Calculated properties

scheelite-type CaMoO4 (I41/a) by AM05 (remark: doubtful: it includes the strain energy of another functional's geometry) → energy of formation -2.58 eV/atom; vs measured: formation enthalpy -1541.4 kJ/mol (single crystal, 298 K)
tetragonal Al5 Pt1 Rh4 (P4/mmm) by r²SCAN → lattice constant a 2.950 Å, lattice constant c 15.46 Å, density 9.148 g/cm³, mean distance to the nearest neighbour 2.586 Å, shortest distance between two atoms 2.572 Å